Calculated properties

* ordered AlSb0.75As0.25 (space group P-43m), H_{i} center, atomically ordered alloy: r2SCAN+rVV10 with HSE06 band edges (remark: a lower state may be missing; spin-orbit coupling matters here, and is left out) transition level (+/-) above Ev 0.60 eV, transition level (+/-) below Ec 0.82 eV
* 2H-MoSe2 (space group P63/mmc), Cd_{Mo} center: DD-RSH-CAM (remark: a charge may not be stable) donor level (+/0) above Ev 0.03 eV, donor level (+/0) below Ec 1.36 eV, acceptor level (0/-) above Ev 0.20 eV, acceptor level (0/-) below Ec 1.18 eV, double acceptor level (-/2-) above Ev 1.10 eV, double acceptor level (-/2-) below Ec 0.29 eV
* 4H-SiC, Mg_{Si}–B_{C} complex, on the quasi-cubic site of C and the quasi-cubic site of Si, net spin 1 μB at charge +2 and 2 μB at charge +1: r2SCAN (remark: it has rearranged away from the named sites; one charge is never the lowest (negative U); the same atoms are lower as another defect; this method missed its lab check) double donor level (2+/+) above Ev 1.13 eV, double donor level (2+/+) below Ec 1.47 eV
* HfZrO4 (space group Pc), Au on Hf's site, net spin 0 μB at charge +1 and 1 μB at charge 0: DD-r2SCAN donor level (+/0) above Ev 1.58 eV, donor level (+/0) below Ec 4.75 eV
* diamond (C), C_{i}–B_{C} complex, ground-state structure at each charge state q: DD-r2SCAN (remark: the spin is unsure) acceptor level (0/-) above Ev 2.35 eV, pressure coefficient of ε(0/-1) − EV 7 meV/GPa, d(EC − ET)/dp, 0/-1 level -1 meV/GPa
* α-SnO (space group P4/nmm), Pt_{i} center: DD-RSH-CAM (remark: an unsure finite-size correction; a lower state may be missing; spin-orbit coupling matters here, and is left out; less sure for a partly filled d or f shell; a charge may not be stable; the host's gap may be too wide; this method missed its lab check) donor level (+/0) above Ev 0.02 eV, donor level (+/0) below Ec 0.54 eV
* HfO2 (space group Pca21), Sr_{Hf}–N_{O} complex, ground-state structure at each charge state q: r2SCAN (remark: its two charges lie on unlike sites or axes; not checked against measurements) donor level (+/0) above Ev 0.86 eV, pressure coefficient of ε(+1/0) − EV -15 meV/GPa, d(EC − ET)/dp, +1/0 level 26 meV/GPa
* MgZn3Se4 (space group P-43m), Na on Zn's site, an ordered alloy: r2SCAN with HSE06 band edges + a polaron self-interaction correction (remark: the host's gap may be too narrow; this method missed its lab check) acceptor level (0/-) above Ev 0.53 eV, acceptor level (0/-) below Ec 2.11 eV
* extra Sb atom in hydrogenated amorphous silicon carbide (SiC:H) with 42% H, ensemble mean over amorphous models, lowest-energy site in each: HSE06 on r2SCAN geometries (remark: not checked against measurements; the glass is a bond-switching model) donor level (+/0) above Ev 1.17 eV, acceptor level (0/-) above Ev 2.34 eV
* diamond cubic Si (space group Fd-3m), Sn_{Si}–Al_{Si} complex, total spin moment of 1 μB in the 0 charge state and 0 μB in the -1 charge state: DD-r2SCAN (remark: the pair isn't bound at some charges) acceptor level (0/-) above Ev 0.20 eV, acceptor level (0/-) below Ec 0.94 eV
* Al3YN4 (space group Cm), Be_{Y} center, atomically ordered alloy: r2SCAN with HSE06 band edges (remark: a charge may not be stable; the host's gap may be too narrow; this method missed its lab check) donor level (+/0) above Ev 1.49 eV, donor level (+/0) below Ec 2.22 eV, acceptor level (0/-) above Ev 1.58 eV, acceptor level (0/-) below Ec 2.13 eV
* ordered Mg0.75Cd0.25Te (space group P-43m), Be_{Cd} center, atomically ordered alloy: DD-RSH-CAM (remark: spin-orbit coupling matters here, and is left out; a charge may not be stable) transition level (2+/0) above Ev 0.13 eV, transition level (2+/0) below Ec 3.22 eV